Computed values

an OsTi3Zr2(21-31) slab (space group R-3m, No. 166) was studied in r2SCAN, where its E_surf equals 2.3 J/m^2.